With RPBE at r2SCAN's lattice, we obtain for the N interstitial (N$_{i}$) in diamond cubic silicon (charge +1, C2v symmetry, local vibrational mode: the highest of 2, mainly a stretch of Si-N) a harmonic vibrational frequency (64-site supercell, single k-point) of 846 cm-1. Calculations on the etch step (*Si)Si(OH)3 + H2O(g) + H2O(g) → *SiH + H2O(g) + Si(OH)4(g) (H2O breaking the last Si-Si back bond, with a second H2O as the proton's relay; once the site has reacted with 2 H2O) on Si0.5Ge0.5(100)-(2×1), with one H on each dimer atom (at the Si that starts bonded to O at 1.63, O at 1.64, O at 1.65 and Si at 2.36 Å, whose 2.36 Å bond breaks, 1.22 nm² cell) with transition-state theory on HSE06-D3(BJ)//r2SCAN+rVV10 (remark: r2SCAN+rVV10 missed its lab check on barriers; one random arrangement of the alloy) yield a log10 of the rate constant in s⁻¹ for reaction from the adsorbed state at 25 °C of -4.4, a log10 of the rate constant in s⁻¹ for reaction from the adsorbed state at 250 °C of 2.7 and a log10 of the rate constant in s⁻¹ for reaction from the adsorbed state at 600 °C of 6.5. With transition-state theory on RPBE with r2SCAN+rVV10's prefactor, we obtain for a single Mo adatom at a close-packed step on Mo(110) with 50% Al in the edge row, at every other site (remark: the same calculation in r2SCAN+rVV10 missed its lab check on barriers; the adatom is metastable, as it's lower once it enters or rearranges the surface; the added element's arrangement is assumed) a k$_{edge}$ per path for hopping along the step foot (T = 25 °C) of 8.4 s⁻¹, a k$_{edge}$ per path for hopping along the step foot (T = 100 °C) of 1600 s⁻¹, a k$_{edge}$ per path for hopping along the step foot (T = 250 °C) of 650000 s⁻¹ and a k$_{edge}$ per path for hopping along the step foot (T = 400 °C) of 1.8e+07 s⁻¹. With ωB97M-V//r2SCAN+rVV10, we obtain for the etch step (*Ge)2(*GeH)Ge(SH) + HF(g) + HF(g) → (*Ge)2(*GeH)GeF + HF(g) + H2S(g) (HF replacing SH, with a second HF as the proton's relay) on Ge(100)-(2×1), with one SH and one H on each dimer, and every SH on the same side of the row (at a site where one Ge atom starts bonded to S at 2.26, Ge at 2.45, Ge at 2.46, Ge at 2.50 Å, 1.28 nm² cell) (remark: not checked against measurements) a combined adsorption energy of the two reactant molecules before reaction (negative = exothermic) of -0.75 eV, a reaction energy from the separated reactants to the separated products of 0.14 eV, a reaction energy with products still adsorbed, relative to the separated reactants of -0.57 eV and a desorption energy of the two gaseous products together of 0.71 eV. With r2SCAN, we obtain for substitutional N on the O site in amorphous In-Zn-O (In:Zn = 2:1) (O site, original bond lengths 2.09 Å (Zn) and 2.15, 2.17, 2.21 Å (In), Fermi energy at the CBM, relative to ½N$_2$ and ½O$_2$) (remark: a learned potential made the glass; not checked against measurements, and a related check on crystals missed; a single hole may be bound too weakly; one site in one model) an energy of formation for charge state 0 of 4.61 eV. With rev-vdW-DF2, we obtain for TiCl$_4$ on Ir(111) bearing a (2×2) quarter layer of O at fcc sites (non-dissociative adsorption, θ = 0.98 nm⁻²) a closest bonding distance of adsorbate Ti to surface O of 1.98 Å. Calculations on bis(2,4-dimethylpentadienyl)ruthenium adsorbed on NH$_2$/NH-terminated amorphous Si$_3$N$_4$ (4.3 NH$_2$/nm², 4.3 NH/nm²) (A = 1.16 nm² per cell) with transition-state theory on optB88-vdW//r2SCAN+rVV10 (remark: not checked against measurements; one patch of a glass that a learned potential made; the slab has a lower form) yield an Arrhenius activation energy E$_a$,des for desorption of the intact molecule, T = 250 °C of 0.91 eV, a log10 of the rate constant for non-dissociative desorption in s⁻¹ at 150 °C of 6.8, a log10 of the rate constant for non-dissociative desorption in s⁻¹ at 250 °C of 8.9, a log10 of the rate constant for non-dissociative desorption in s⁻¹ at 350 °C of 10.3 and a log10 of the rate constant for non-dissociative desorption in s⁻¹ at 450 °C of 11.3. Calculations on the gas-phase dissociative ionization e⁻ + NHEt → MeCH=NH⁺ + H + 2 e⁻ (parent molecule: ethylaminyl radical) with CCSD(T)//ωB97X-D3(BJ) (remark: not checked against measurements) yield a 0 K thermochemical limit for the reaction of 10.59 eV. Calculations on a dangling bond on an As atom bonded to one Al, one Ga and one In, near the interface of Al$_2$O$_3$ with As-terminated In$_{0.5}$Ga$_{0.5}$As(001) (1.0 Å into the In0.5Ga0.5As from interface 2, the lower As-terminated (001) face of In0.5Ga0.5As against Al2O3, total charge 0, reaction: As-H + H′2 → As-H′ + HH′) with HSE06 (remark: one path at one site in one model; an end point may not be fully relaxed; the path dips below its end; not checked against measurements) yield a final-state energy relative to the isolated neutral passivated site and gas-phase H$_2$ of 0.33 eV. With ωB97X-D3(BJ), we obtain for gaseous WOF4(OMe2)⁺ (doublet, in loosely held pieces, cation of: (dimethyl ether)tetrafluorooxotungsten) a minimum internuclear distance r$_{min}$(W–O) of 1.659 Å and a minimum internuclear distance r$_{min}$(W–F) of 1.832 Å. With r2SCAN + a Boltzmann size-effect model, we obtain for monoclinic intermetallic AuAl [P2$_1$/m, No. 11] (monocrystalline with (011) top facet, current flow along [100], zero surface specularity) (remark: not checked against measurements; its bulk resistivity comes from a calculation that missed its lab check) a resistivity of a 5 nm wide square wire at 295 K of 42.1 micro-ohm cm, a resistivity of a 10 nm wide square wire at 295 K of 30.9 micro-ohm cm and a resistivity of a 20 nm wide square wire at 295 K of 24.8 micro-ohm cm. Calculations on the surface reaction H$_2$O$_2$_ads → OOH_ads + H_ads on single-crystal Cu(111) with optB88-vdW//rev-vdW-DF2 (remark: the same calculation in rev-vdW-DF2 missed its lab check; a lower path, on which other bonds change too, may exist) yield an E$_{TS}$ − E$_{IS}$, with the adsorbed reactant as initial state of 0.88 eV and an E$_{TS}$ relative to the gas-phase reactant of 0.46 eV.